the reaction cyclo[CH(O)CHCHCHCHCH]* → C6H6* + O* on Ir(211) by r2SCAN+rVV10//rev-vdW-DF2 (remark: not checked against measurements) → surface reaction energy ΔE, each adsorbate in its own cell -1.17 eV
isolated neutral F–Ca atom pair, pair energy minus the sum of the isolated-atom energies, lowest state found by scalar-relativistic ωB97M-V (remark: not checked against measurements) → interaction energy at a separation of 1.5 Å -2.004 eV, interaction energy at a separation of 1.6 Å -3.725 eV
the reaction CH3O* → HCHO* + H* on Mo(110) by harmonic transition-state theory on rev-vdW-DF2 (remark: this method missed its lab check on barriers) → base-10 logarithm of the forward reaction rate constant in s⁻¹ at 200 °C 5.1, base-10 logarithm of the forward reaction rate constant in s⁻¹ at 300 °C 6.4, base-10 logarithm of the forward reaction rate constant in s⁻¹ at 400 °C 7.4, log10(k_rev/s⁻¹) at 300 °C, per site at unit coverages 3.5
amorphous In-Ga-Zn-O (In:Ga:Zn = 1:3:6), Zn atom (neighbours O at 1.87, 1.96 and 1.98 Å; nearest metal Ga at 3.02 Å; 1.94 Å from the defect) with the most spin in its sphere at an O vacancy (charge +1; the missing O was bonded to 1 In, 2 Ga and 1 Zn; nearest metals Ga at 1.7 Å, Zn at 1.9 Å, In at 2.5 Å, Ga at 2.7 Å and Ga at 3.0 Å) by DFT-r2SCAN (remark: a learned potential made the glass; it may ionize in a larger cell; this form is never the stable one in HSE06) → s-like net spin within the atom's PAW radius 0.049 electrons, spin-up minus spin-down p occupancy of the atom's PAW sphere 0.038 electrons, d-orbital spin population in the atom's PAW sphere 0.003 electrons
reaction NH* + O* → OH* + N* on N/Ti-terminated TiN(100) by harmonic transition-state theory on RPBE//rev-vdW-DF2 → log10 of the forward rate coefficient in s⁻¹ per surface site at 200 °C, for unit coverages of the reactants -5.1, log10 of the forward rate coefficient in s⁻¹ per surface site at 300 °C, for unit coverages of the reactants -2.1, log10 of the forward rate coefficient in s⁻¹ per surface site at 400 °C, for unit coverages of the reactants -0.1, log10(k_rev/s⁻¹) at 300 °C, per site at unit coverages 9.5
α-quartz SiO2, Sc replacing Si, most favourable atomic arrangement for each defect charge by DD-r2SCAN (remark: the supercell may bias an open shell's anisotropy; not checked against measurements) → dE_f/dε for biaxial strain in the (001) plane, tension positive, q = 0 -101 meV/%, lowest slope of formation energy vs. tensile strain among defect orientations, uniaxial stress along [100], charge 0 -74 meV/%, dE_f/dε for uniaxial stress ∥ [100] (ε > 0 in tension, q = 0, max. over orientations) 20 meV/%
diamond cubic Si (space group Fd-3m), Re on Si's site, charge -1, no free-carrier scattering, 1e20 defects/cm³ by r2SCAN + T-matrix and Boltzmann transport (remark: this method missed its lab check on dopants that give free carriers) → mean phonon-defect scattering rate at 1 THz (mass perturbation only) 1.1 ns⁻¹, mean phonon-defect scattering rate at 1.5 THz (mass perturbation only) 9.9 ns⁻¹, mean phonon-defect scattering rate at 2 THz (mass perturbation only) 100 ns⁻¹, mean phonon-defect scattering rate at 3 THz (mass perturbation only) 170 ns⁻¹, mean phonon-defect scattering rate at 4 THz (mass perturbation only) 78 ns⁻¹, mean phonon-defect scattering rate at 6 THz (mass perturbation only) 73 ns⁻¹
otherwise clean In0.25Ga0.75N(10-10), reaction Mg(C5H5)2(g) + NH2* → NH(MgC5H5)* + C5H6(g) (exchange with a surface group; the two bonds swap partners) at a surface Ga atom, a neighbouring N bears H, 1.39 nm² cell by ωB97M-V//r2SCAN+rVV10 (remark: not checked against measurements; one random arrangement of the alloy) → overall reaction energy, from separated reactants to separated products -0.40 eV, pre-desorption reaction energy, from separated reactants to adsorbed products -1.54 eV, desorption energy of the gaseous product 1.14 eV